DFT results

ScNiC<sub>2</sub> (scandium nickel carbide) [No. 129], (100) surface plane, thickness t = 6.7 Å
functional: HSE06 hybrid DFT
WF: 3.72 eV

WNi<sub>3</sub>Zn<sub>2</sub> intermetallic [No. 123], (110) surface plane, thickness t = 5.6 Å
functional: r²SCAN-L
WF: 4.50 eV

Ca<sub>2</sub>Pd<sub>2</sub>Bi intermetallic, thin (100)-oriented layer, ~8 Å thick, indexed on the ordered crystal's axes, outermost Ca replaced by Ba
functional: HSE06 hybrid DFT
WF: 1.94 eV

(0001)-oriented Ni3Sn-type La<sub>3</sub>Al surface, thickness t = 10.7 Å
functional: r²SCAN+SOC
WF: 3.21 eV

RhNiZn<sub>2</sub> intermetallic [No. 225], (110) surface plane, thickness t = 8.2 Å
functional: r²SCAN+rVV10
WF: 4.78 eV

TiCl<sub>2</sub> (titanium chloride), vanadium-for-titanium substitution in a sheet, 1 in every 12 substituted
functional: GGA-PBEsol
WF: 3.44 eV

VWRu [P4/nmm], (100) surface, 4.5 Å film
functional: r2SCAN meta-GGA
remark: doubtful
WF: 4.05 eV

CdSn<sub>4</sub>Se<sub>5</sub> (cadmium tin selenide), thin (001)-oriented layer, approx. thickness: 15 Å, orientation: {100} (parent cubic basis)
functional: r2SCAN meta-GGA
WF: 4.18 eV

(001)-oriented LuVO<sub>3</sub> perovskite surface, thickness t = 10.3 Å
functional: WC
WF: 3.26 eV

MnCoGe (manganese cobalt germanide) [No. 189], (10-10) surface plane, thickness t = 15.8 Å
functional: HSE06 hybrid DFT
WF: 4.39 eV

PtPd<sub>8</sub>Sn<sub>2</sub> intermetallic, thin (001)-oriented layer, thickness: approx. 12 Å, indexing: ordered cell
functional: HSE12s
WF: 4.84 eV

ZrRhAu [I4mm], (100) surface, 8.5 Å film
functional: r²SCAN+SOC
WF: 3.88 eV

MgY2Au, (110) film, about 8 Å thick, with Hg for the outermost Au
functional: r2SCAN meta-GGA
WF: 3.87 eV

(100)-oriented TlSe-type InGaSe<sub>2</sub> surface, thickness t = 8.1 Å
functional: v2-sregTM
WF: 5.06 eV

Rb2Pt3S4 [Fmmm], (110) surface, 11.0 Å film
functional: optPBE-vdW
WF: 4.34 eV

Mn<sub>2</sub>TiS<sub>4</sub> (manganese titanium sulfide) [No. 12], (010) surface plane, thickness t = 8.2 Å
functional: HSE06 hybrid DFT
remark: doubtful
WF: 5.32 eV